DFT results

formula & symmetry & system & functional & remark & valence band maximum below the vacuum level [eV] \\
\hline
2H-WSSe & No. 186 & two-dimensional (2D) nanosheet, 3 layers thick & PBE+D3(BJ) & doubtful & 3.7 \\
orthorhombic GeAsSe & No. 52 & two-dimensional (2D) nanosheet, 1-layer slab & HSE06@PBE & - & 6.2 \\
BiSbTe3 & - & two-dimensional (2D) nanosheet & LDA & - & 5.3 \\
(010) monoclinic Pb6SeS5 surface & No. 12 & d_slab = 12.8 Å & optB88-vdW & - & 4.7 \\
(11-20) rhombohedral Ga2PBi surface & No. 160 & d_slab = 8.4 Å & PBE & - & 4.5 \\
(11-20) rhombohedral AlGaMgO4 surface & No. 160 & d_slab = 4.8 Å & PBE & - & 6.4 \\
rhombohedral BiSbSeTe2 & No. 160 & two-dimensional (2D) nanosheet, 1-layer slab & PBE+D3(BJ) & doubtful & 5.1 \\
KI & - & slab model of the (001) surface, ~11 Å thick, outermost K replaced by Cs & optB88-vdW & - & 4.8 \\
Mg3H2Cl4 & I4/mmm & (100) surface, 7.3 Å film & PBEsol & - & 7.4 \\
(010) orthorhombic CsHClF surface & No. 46 & d_slab = 10.3 Å & LDA & - & 6.7 \\
(11-20) rhombohedral CdGeO3 surface & No. 167 & d_slab = 7.9 Å & r2SCAN & - & 6.8 \\
(001) baddeleyite-type HfO2 surface & - & d_slab = 7.8 Å & PBEsol & doubtful: the cells may differ in a second way, such as a distortion that only some of them made, so their differences needn't come from the stated change & 7.2 \\
(110) tetragonal Mg2SSe surface & No. 123 & d_slab = 5.3 Å & r2SCAN+rVV10 & - & 6.0 \\
Hf3Se5S & - & sheet & optB86b-vdW & - & 6.5 \\
(11-20) trigonal ScInGaN3 surface & No. 156 & d_slab = 6.3 Å & PBEsol & - & 4.6 \\
zinc-blende CuCl & F-43m & (110) surface, 17.3 Å film & PBE & doubtful: the cells may differ in a second way, such as a distortion that only some of them made, so their differences needn't come from the stated change & 5.4 \\